Calculations on CuAu-I Ga₀.₅Al₀.₅As (+2.4% biaxial strain in the (110) plane, other dimensions held) with rev-vdW-DF2 yield an E_strain of 11.66 meV atom⁻¹ and an average in-plane normal stress (+ tensile, − compressive) of 3.249 GPa.
Calculations on C2 Hf1 Nb1 (space group P4/mmm) with PET-MAD-S 1.6 (machine-learned potential) (remark: without LO-TO splitting) yield a highest-frequency Γ mode without LO–TO splitting of 615 cm^-1.